BEEF-vdW predicts that the magnesium cadmium telluride MgCdTe2 (space group P1) (Cm order with 58% unlike pairs) (remark: doubtful: it includes the strain energy of another functional's geometry) has an energy difference ΔE with respect to the Pmc21 ordered configuration of 0.116 meV/atom.
sX-LDA gives the magnesium cadmium sulfide MgCdS2 (space group Pmn21) (remark: doubtful: it includes the strain energy of another functional's geometry) an energy difference ΔE with respect to the Pmc21 ordered configuration of 2.469 meV/atom.
PET-OMAD-S (machine-learned potential) gives ZnMgSe2 (space group Cm) (Pm order) an energy difference ΔE with respect to the Pmc21 ordered configuration of 6.598 meV/atom.
N12 predicts that Zr2TeSe (space group P-1) (remark: doubtful: it includes the strain energy of another functional's geometry) has an energy difference ΔE with respect to the Pmc21 ordered configuration of -40.99 meV/atom.
DFT (PBEsol) predicts that In2AsSb (space group Pmn21) has an energy difference ΔE with respect to the Pmc21 ordered configuration of 3.680 meV/atom.